First-principles data

Within DD-PBE0 on HSE06 geometries, the Se-Au pair (SeSi–AuSi) in Si (charge +2, spin 1/2, about Cs symmetry, nucleus: Au with 3 Si at 2.41 to 2.43 Å and 1 Se at 2.71 Å, part of the defect, 2.41 Å from the atom with the most spin) (remark: transition-metal guests' couplings missed their lab check) is found to have an A_iso(¹⁹⁷Au) of -31.8 MHz and a ¹⁹⁷Au anisotropic hyperfine coupling b (A∥ = a + 2b) of 17.0 MHz.